Compound	Symmetry	Theory	Remark	E_mix (ref. Zr6AuSn and Hf6AuSn, both Pm-3) [meV/atom]
HfZr5AuSn	Pmm2, #25	DFT-LDA	doubtful: it includes the strain energy of another functional's geometry	1.424